DFT results

| formula | system | functional | remark | result |
|---|---|---|---|---|
| Si(100)-(2×1), with one Cl on each dimer atom | reaction SnCl4 → SnCl3* + Cl* (opening one of the surface's Si-Si bonds), 1.18 nm² cell | HSE06-D3(BJ)//r2SCAN+rVV10 | r2SCAN+rVV10 missed its lab check on barriers; a lower path may exist; its electronic state is in doubt | reaction barrier from the adsorbed state 2.44 eV; TS energy relative to separated reactants 2.03 eV |
| silanol-terminated alpha-cristobalite SiO2 (101) surface, 4.9 OH nm⁻², all single silanols | etch step (*O)2(*S)SiF + HCl(g) → (*O)(*S)SiClF + *OH (HCl breaking the Si-O back bond; S in place of one of the site's O neighbours), 1.63 nm² surface cell | HSE06-D3(BJ)//r2SCAN+rVV10 | r2SCAN+rVV10 missed its lab check on barriers | energy barrier from the adsorbed state 1.48 eV; TS energy relative to separated reactants 1.13 eV; energy barrier for the back reaction 0.35 eV |